DFT results

With r²SCAN, we obtain for AgInGeTe3S in P1 a formation enthalpy of -0.29 eV per atom.